Calculations on La1 Sn1 in Cmcm (r²SCAN geometry, c < a < b setting) with HSE06 + Boltzmann transport with a constant mean free path (remark: not checked against measurements) yield a transverse orbital magnetoresistance Δρ/ρ (averaged over three axes, with field times mean free path at 100 T nm) of 0.95 %, a transverse orbital magnetoresistance Δρ/ρ (averaged over three axes, with field times mean free path at 1000 T nm) of 37 %, a longitudinal orbital magnetoresistance Δρ/ρ (averaged over three axes, with field times mean free path at 100 T nm) of 0.53 % and a longitudinal orbital magnetoresistance Δρ/ρ (averaged over three axes, with field times mean free path at 1000 T nm) of 23 %.
With r²SCAN on r²SCAN+rVV10 geometries, we obtain for a Cl atom (bonded to Ir of the surface) of reacted Si2Cl6 (split into Cl2Si (on Ir and O), Cl3OSi (with O from the slab, on Ir) and Cl (on Ir)) on p(2×2)-O/Ir(111) (0.25 ML, fcc hollow) (adsorbate coverage of 0.98 per nm²) (remark: other products may be lower) a Bader charge of Cl (ground state) of -0.41 e, a Bader charge of Cl (with the core hole, counting its charge) of 0.05 e and an adsorbate's gain of Bader electrons with the core hole (which overstates the charge transfer) of 0.64.
With B2GP-PLYP-D3(BJ)//ωB97X-D3(BJ), we obtain for the gas-phase dissociation CuCp(CO) → CuCp + CO (remark: not checked against measurements) a bond dissociation energy at 0 K of 2.19 eV.
With r²SCAN with HSE06 band edges, we obtain for a Cu substitutional on Ti (Cu_Ti) in anatase TiO2 in I4_1/amd (Δμi = 0 for all elements, relative to the elemental phases) (remark: not checked against measurements) a formation energy with Fermi level in mid gap of 9.49 eV and a most stable charge with Fermi level in mid gap of -1 e.